r2SCAN+rVV10 predicts that HNMe2 adsorbed on Si0.5Ge0.5(100), with OH on each dimer's Si and H on its Ge, on alternate sides of the row (molecular adsorbate, areal density 0.82 nm⁻²) (remark: not checked against measurements; one random arrangement of the alloy) has an adsorption energy (negative if bound) of -0.82 eV.
transition-state theory on r2SCAN+rVV10 gives the reaction O-[C3H9Si]* + Ru(EtCp)2 → O-Ru(EtCp)* + [C3H9Si]EtCp (Ru(EtCp)2 = bis(ethylcyclopentadienyl)ruthenium) at a full inhibitor layer of (diethylamino)trimethylsilane (bound by SiMe3(NEt2) + H* → SiC3H9* + C4H11N; 0.7 per nm²) on methylated amorphous SiO₂ with 2.8 Si-CH₃/nm² and 1.4 OH/nm² (model of SiOCH) (A = 1.45 nm², P = 10 Pa) (remark: not checked against measurements; from a constrained structure, not a true saddle; one patch of a glass that a learned potential made; the final products' energy is unknown; the slab may have a lower form; with estimated vibrations) a log10(r_net / s⁻¹) per site at 150 °C, competing reactions neglected of -44.4, a log10(r_net / s⁻¹) per site at 250 °C, competing reactions neglected of -36.2 and a log10(r_net / s⁻¹) per site at 350 °C, competing reactions neglected of -30.5.